Calculated properties

crystal; space group; system; theory; remark; calculated bandgap energy [eV]; experiment
CdSnS2; R-3m; -; r2SCAN meta-GGA; -; 0.31; -
Sr3Al; P4/mmm; -; DFT-LDA; -; 0.00; -
Br1 Cl3 K1 Na2 Tl1; Pm; -1.5% biaxial strain in the (001) plane; CAM-B3LYP; -; 7.10; -
Cs2MoF5; P4/mmm; -; HLE17; not the ground state; 2.04; -
CdHOBr; P63mc; +4.5% biaxial strain in the (0001) plane; vdW-DF2; -; 1.19; -
3C-SiC; F-43m; +1% biaxial strain in the (110) plane; r2SCAN meta-GGA; -; 1.63; unstrained SiC (β (cubic, diamond-type), F-43m): band gap 2.2 eV
Mg4 Te5 Zn1; R3m; -; r²SCAN+D4; -; 2.13; -
C4 V3 W1; P6̄m2; on the lattice of WMo3C4; HSE06 hybrid DFT; -; 0.00; -